First-principles data

When the reaction SiH3N(CH3)2* → N(CH3)2* + SiH3* on Si-terminated C54-TiSi2(111) precovered with 10.3 Cl per nm² (1.36 nm² cell) is calculated with harmonic transition-state theory on rev-vdW-DF2 (remark: this method missed its lab check on clean surfaces' barriers; the layer has a lower arrangement that the search missed; the barrier may be too high, as the path starts above the reactants' lowest state; the surface itself rearranges; counts from the reactant's rearranged layer; the top may be too high, as its layer is in a higher form than the reactant's; may include a further rebuilding of the surface; DFT didn't follow the whole path; may be too fast, as any rise to the separated fragments isn't counted), the log10 of the unblocked reaction probability per gas-surface encounter at 300 °C (no blocking by the layer) is -26.9. When a Zn atom (bonded to 3 O and 1 H; to 4 O without the defect; 1.67 Å from the defect) at interstitial H (charge -1; as H on metal; nearest metals Zn at 1.6 Å, Zn at 1.7 Å, In at 2.9 Å, In at 3.3 Å and Zn at 3.6 Å) in amorphous In-Zn oxide (In:Zn = 2:1) is calculated with r2SCAN meta-GGA (remark: such values missed their lab check; a learned potential made the glass; usually not the lowest form at this charge; includes a lasting rearrangement of the glass), the C_Q (e²qQ/h) of ⁶⁷Zn is -10.9 MHz and the EFG asymmetry parameter η is 0.65. When the reaction HI* → H* + I* on Mo(110) precovered with 2.9 (CH3)3CN per nm² (1.75 nm² cell) is calculated with optB88-vdW//rev-vdW-DF2 (remark: the same calculation in rev-vdW-DF2 missed its lab check on clean surfaces' barriers; the clean surface was searched harder than the layer; the saddle is mainly another motion than the bond's breaking; the clean surface's cell may differ in width; the clean surface's value is doubtful), the E$_{TS}$(covered) − E$_{TS}$(clean), both relative to the gas phase is 0.33 eV. We ran r2SCAN+rVV10 on a gain peak (mostly the Si-H stretch of SiH bonded to Si) in the infrared difference spectrum (after less before, reacting groups only, field normal to the surface, 20 cm-1 line width) of the step Si2H5* → SiH* + SiH4(g) (at two bonded surface atoms (Si-Si2H5 and Si-H)) on Si(110) slab with H atoms on the remaining surface sites (1.3 nm² per periodic cell) (remark: not checked against measurements; the product may have lower forms) and found that its increase in I$_{IR}$ per cell, reported as one line of the same peak amplitude is 2.8 km/mol. We ran r2SCAN meta-GGA on cubic vanadium nitride [Fm-3m] (under (001)[110] shear, all other stress components relaxed) (remark: this method missed its lab check; in r2SCAN the structure is unstable, or nearly so, even before it's strained; run without spin, though a magnetic state lies lower at the highest stress; earlier instabilities weren't tested) and found that its ideal shear strength τ$_{max}$ (first peak of true stress vs. strain) is 34.1 GPa and its theoretical shear strength normalised by the shear modulus is 0.229. We ran r2SCAN+rVV10//rev-vdW-DF2 on the reaction Al(iPr-amd)I* → Al(iPr-amd)* + I* on Al/Cu-terminated η2-CuAl(001) (axes b < c < a) (iPr-amd: N,N'-diisopropylacetamidinate) (remark: the same calculation in rev-vdW-DF2 missed its lab check; the top lies below the separated reactants or products) and found that its forward activation barrier from the adsorbed reactant is 0.63 eV. When the reaction Co(acac)2(g) + CH3CH2OH(g) → Co(s) + CH3CHO(g) + 4 C2H4(g) + 2 CO2(g) (acac: acetylacetonate) is calculated with optB88-vdW//rev-vdW-DF2 (remark: this method missed its lab check, putting depositions too far uphill), the reaction energy (electronic) is 2.89 eV, the Gibbs free energy change at 200 °C for gaseous reactants and products each at 1 bar is -1.28 eV, the Gibbs free energy change at 300 °C for gaseous reactants and products each at 1 bar is -2.06 eV and the Gibbs free energy change at 400 °C for gaseous reactants and products each at 1 bar is -2.82 eV. We ran r2SCAN+rVV10 on the reaction Si-H + H2S → Si-SH + H2 of one molecule with one Si-H bond in amorphous hydrogenated silicon carbide (a-SiC:H) containing 42 at.% hydrogen (Si$_{40}$C$_{44}$H$_{60}$ model) (at one 1.51 Å bond picked as typical, with the attacked Si bonded to 1 H and 3 C, and the leaving H to 1 Si, at the transition state) (remark: the glass is a bond-switching model) and found that its net atomic charge on the attacked Si (Bader) is 2.68 e, its atoms-in-molecules (AIM) net charge of the leaving hydrogen is -0.30 e, its atoms-in-molecules (AIM) net charge of the molecule's sulfur is -0.43 e and its QTAIM charge of the transferred H atom is 0.15 e. When the Ti-vacancy pair (Ti$_{Mg}$–V$_{Mg}$) in B1 magnesium oxide (charge +2, spin 1, about C2v symmetry, nucleus: O with 6 Mg at 2.08 to 2.14 Å, 2.95 Å from the atom with the most spin, mean of 4 alike) is calculated with HSE06 hybrid DFT (remark: HSE06, which gave the structure, may spread the hole too far), the spin-up minus spin-down p occupation in the atom's PAW sphere is 0.025 electrons. When the aqueous conversion of [AsO2(HPO4)(OH)]²⁻ (tetrahedral, singlet, ligand bound by 1 phosphoryl O, protonated at phosphoryl O) to [AsO(HPO4)(OH)3]²⁻ (trigonal bipyramidal, singlet, ligand bound by 1 phosphoryl O, protonated at phosphoryl O) (balanced by liquid water; ligand, in any protonation state: phosphate) is calculated with ωB97M-V/SMD//B3LYP-D4 with no outer waters (remark: not checked against measurements), the Gibbs energy change under standard-state conditions at 25 °C is 22.7 kJ/mol. When a single layer of NbOI$_2$-type NbOCl$_2$ (-2% uniaxial strain along the metal-oxygen chain axis, other axis clamped, relaxed from a polar start) is calculated with r2SCAN+rVV10 (remark: not checked against measurements; it has no polar well), the d(Nb–O) for 6-fold coordinated Nb is 1.90 Å, the shortest Nb–Cl bond length for 6-coordinate Nb is 2.44 Å and the largest Nb-Cl separation within the 6-atom coordination shell of Nb is 2.53 Å. When a Cl atom (in Cl2Hf; bonded to Hf, and to Hf of the surface) of the adsorbed product of the step O-H* + O-HfCl3* → (O)2HfCl2* + HCl (earlier: HfCl4 binds at O-H and loses Cl as HCl) on amorphous HfO2 with 6.7 OH per nm² (coverage 0.84 per nm²) is calculated with r2SCAN ΔSCF on r2SCAN+rVV10 geometries (remark: its lab check passed, but had no case like this; one small patch, and a learned potential made the glass; the product may have lower forms), the Cl 2p3/2 BE (vs. E$_{vac}$ of the adsorbate-free surface, one-point calibration to experiment) is 203.15 eV. When a bilayer of boron phosphide on WSSe (Se-W-S from the bottom) sliding from AbA Ba to AbA Cb stacking (stacking notation starts at the bottom, capitals mark anions, common in-plane lattice imposed on the layers) is calculated with rev-vdW-DF2 (remark: not checked against measurements; sensitive to the choice of valence shells), the interlayer binding energy (in AbA Cb stacking) is 22.38 meV/Å², the sliding barrier (out of AbA Cb stacking) is 28.18 meV per unit cell, the sliding barrier per area (out of AbA Cb stacking) is 3.136 meV/Å², the sliding barrier (out of AbA Ba stacking) is 0.46 meV per unit cell and the peak interlayer shear stress (out of AbA Cb stacking) is 583 MPa. When the breaking of the Ge-O bond in a cluster model of SiGe, GeH(SiH$_3$)$_2$-OH, on reaction with HF$_2$⁻ in the aqueous phase (microsolvated by 3 extra waters, 1 mol/L etchant, associative route) is calculated with B3LYP-D4/C-PCM (remark: this method missed its lab check), the G(top) − G(bottom) at 25 °C for the two points that set the ωB97M-V barrier is 47.0 kJ/mol. When a Ga atom (bonded to 4 O at 1.82 to 1.92 Å) in a-InGaZnO (In:Ga:Zn = 1:2:1) (melt-quench model no. 5, without defects) is calculated with r2SCAN meta-GGA (remark: such values missed their lab check; a learned potential made the glass), the nuclear quadrupole coupling constant C_Q of ⁷¹Ga is 22.5 MHz and the EFG asymmetry parameter η is 0.40. We ran rev-vdW-DF2 on Ir(100) with adsorbed OCFO and found that its nearest-neighbour O_ads–Ir_surf distance is 2.10 Å, its d_O–C of the adsorbed species is 1.26 Å and its d_C–F of the adsorbed species is 1.33 Å. When the reaction PH3(g) → PH2* + H* (dissociative adsorption; PH2 goes to the Al atom and H to the As atom) at two bonded surface atoms (bare Al and bare As) on clean GaAs(110) surface (in-plane supercell area 1.35 nm²) is calculated with transition-state theory on HSE06-D3(BJ)//r2SCAN+rVV10 (remark: r2SCAN+rVV10 missed its lab check on barriers), the log rate (base 10, s⁻¹ per free site) with the gas at 1 Torr as the initial state, at 400 °C is 0.4, the log rate (base 10, s⁻¹ per free site) with the gas at 1 Torr as the initial state, at 550 °C is 0.8, the log rate (base 10, s⁻¹ per free site) with the gas at 1 Torr as the initial state, at 700 °C is 1.2, the base-10 logarithm of the rate constant (s⁻¹) at 400 °C, with the adsorbed state as the initial state is 2.5, the base-10 logarithm of the rate constant (s⁻¹) at 550 °C, with the adsorbed state as the initial state is 4.4 and the base-10 logarithm of the rate constant (s⁻¹) at 700 °C, with the adsorbed state as the initial state is 5.6. When the Mg-N pair (Mg$_{Zr}$–N$_{O}$) in monoclinic zirconia [P2$_1$/c] (charge +2, spin 1/2, on the O site with 3 Zr at a mean 2.09 Å, about C1 symmetry, nucleus: N with 2 O at 1.31 to 1.36 Å, 1 Mg at 2.03 Å and 1 Zr at 2.63 Å, part of the defect and with the most spin) is calculated with HSE06 hybrid DFT, the smallest-magnitude principal value of the ¹⁴N hyperfine tensor is -4.44 MHz, the ¹⁴N A-tensor eigenvalue of intermediate magnitude is -6.42 MHz, the largest-magnitude principal value of the ¹⁴N hyperfine tensor is 96.8 MHz and the core-polarization correction to the ¹⁴N Fermi-contact hyperfine coupling is -33.1 MHz. We ran r2SCAN+rVV10 on the band of the antisymmetric Mo-Cl stretch of Cl bonded to Mo (one mode per cell) at the reacting site after the step O-H* + MoCl5 → O-MoCl4* + HCl on Q³ α-cristobalite SiO$_2$(101) surface (4.9 SiOH nm⁻²) (1.6 nm² per periodic cell) (remark: not checked against measurements; the product may have lower forms; less sure, as it couples to atoms that were held) and found that its I$_{IR}$ per cell (E ⊥ surface) is 1.1 km/mol. When the Li-P pair (Li$_{Ga}$–P$_{N}$) in wurtzite gallium nitride (q = -2, C3v) is calculated with PBEsol at r2SCAN's lattice, the mean Li–N distance (defect Li to 3 N neighbours) is 1.989 Å. When a C atom (bonded to H, 2 C and Ru; one of 5 alike) of intact adsorbed RuCpEt(CO)2 on bare TiN(100) (coverage 0.86 per nm²) is calculated with r2SCAN ΔSCF on r2SCAN+rVV10 geometries (remark: not checked against measurements), the initial-state part of the C 1s shift (relative to C bonded to H, 2 C and Ru in gaseous RuCpEt(CO)2, after adding the adsorbate-free surface's work function) is -0.63 eV. When an O atom (bonded to H and C) of intact adsorbed acetylacetone (enol) on bare 4H-SiC(11-20) (coverage 0.93 per nm²) is calculated with HSE06 ΔSCF on r2SCAN+rVV10 geometries (remark: not checked against measurements; at best metastable, as a reacted form is lower), the core-electron binding-energy shift of O 1s relative to O bonded to H and C in Hacac vapour is -1.75 eV. We ran r2SCAN meta-GGA on an O atom (bonded to 2 Ga and 1 Zn; 3.25 Å from the defect) at interstitial H (charge -1; as a hydroxyl; nearest metals Ga at 2.3 Å, Ga at 2.4 Å, Ga at 2.4 Å, Zn at 2.7 Å and Ga at 3.1 Å) in non-crystalline Ga-Zn oxide of metal composition Ga:Zn = 5:1 (remark: such values missed their lab check; a learned potential made the glass; metals trap two of the electrons; includes a lasting rearrangement of the glass) and found that its ¹⁷O quadrupolar coupling constant C_Q is 5.47 MHz and its EFG asymmetry parameter η is 0.58. When the 11 O atoms (those within 4 Å of the defect) at an O vacancy (charge +2; the missing O was bonded to 2 In and 1 Ga; nearest metals Ga at 2.3 Å, In at 2.5 Å, Zn at 2.6 Å, In at 2.9 Å and Zn at 3.2 Å) in a-InGaZnO$_4$ (cooling rate 3 K/ps) is calculated with r2SCAN meta-GGA (remark: not checked against measurements; a learned potential made the glass; includes a lasting rearrangement of the glass; without the cell's charged background, about 0.2 eV higher per unit of positive charge), the average O 1s XPS binding-energy shift (initial-state approximation, referenced to the same atoms without the defect) is 0.28 eV. When an N atom (in C4H13N2Si; bonded to 2 C and Si) of the adsorbed product of the step O-H* + SiH(NMe2)3 → O-SiH(NMe2)2* + HNMe2 on bixbyite-phase In$_2$O$_3$(111) after hydroxylation, with 3.4 OH/nm² in bridging positions (adsorbate coverage of 0.56 per nm²) is calculated with r2SCAN on r2SCAN+rVV10 geometries (remark: the product may have lower forms), the N Bader charge (ground state) is -1.58 e, the final-state partial charge on N from Bader analysis, including the charge of the core hole is -1.34 e and the Bader electron gain ΔN of the adsorbate in response to core ionization (overestimates the transferred charge) is 0.14. When Zn diffusion via vacancies in tetragonal iridium oxide [P4$_2$/mnm] (substituting for Ir, as a complex with a vacant Ir site) is calculated with RPBE on r2SCAN geometries (remark: the same calculation in r2SCAN missed its lab check; a structure wasn't relaxed in its final electronic state), the extrinsic diffusion activation energy (fixed vacancy concentration) is 3.68 eV. When the elementary step NH$_3$* → NH$_2$* + H* on F-covered Rh(111) with 11.9 preadsorbed F atoms per nm² (slab cell with a surface area of 1.01 nm²) is calculated with harmonic transition-state theory on r2SCAN+rVV10//rev-vdW-DF2 (remark: the same calculation in rev-vdW-DF2 missed its lab check on clean surfaces' barriers; any barrier to entering the layer is left out; the slab's lower magnetic state isn't used), the log10 of the unblocked reaction probability per gas-surface encounter at 300 °C (no blocking by the layer) is -4.1. When the reaction Zr(CH2)* → Zr* + CH2* on Al-terminated D023-ZrAl3(110) is calculated with rev-vdW-DF2 (remark: this method missed its lab check), the forward activation barrier from the adsorbed reactant is 0.91 eV. When Cd diffusion via vacancies in hexagonal zirconium diboride [P6/mmm] (substituting for Zr, as a complex with a vacant Zr site) is calculated with RPBE on r2SCAN geometries (remark: not checked against measurements; activation energies built on it missed their lab check), the E$_m$ in the (001) plane is 4.92 eV, the upper bound on the migration barrier for three-dimensional diffusion is 8.10 eV and the E$_{saddle}$,max (solute hops) − E$_{min}$ (solute–vacancy pair) is 0.80 eV. When Ni replacing Si (Ni$_{Si}$) in orthorhombic silicon carbodiimide nitride [Aea2] is calculated with r2SCAN with HSE06 band edges (remark: this method missed its lab check on levels), the 0–0 transition energy for hole capture starting from charge state -2 is 2.98 eV, the relaxation energy for hole capture in charge state -2 is 0.63 eV, the ⟨ħω⟩ (h⁺ capture, initial q = -2) is 98 meV, the classical hole capture barrier (q = -2) is 2.20 eV and the luminescence band width at 300 K for capture of a hole by the defect with charge -2 is 0.60 eV. When N on As's site next to a vacancy of As in zinc-blende GaAs [F-43m] (net spin 0 μB at charge +3 and 1 μB at charge +2) is calculated with HSE06 hybrid DFT (remark: one charge is never the lowest (negative U)), the (2+/3+) thermodynamic transition level above the valence band edge is 0.27 eV and the (2+/3+) thermodynamic transition level below the conduction band edge is 1.08 eV. We ran HSE06 hybrid DFT on F replacing O (F$_{O}$) in hafnon (hafnium silicate) (total magnetic moment 0 μB for q = +1 and 1 μB for q = 0) (remark: one charge is never the lowest (negative U); the carrier changes its orbital on the way; one vibration describes it poorly; from an extrapolated curve; such barriers missed their lab check, and real ones can be far lower) and found that its Marcus-theory energy barrier to electron capture, initial charge +1 is 0.30 eV and its Marcus barrier for hole capture in charge state 0 is 0.98 eV.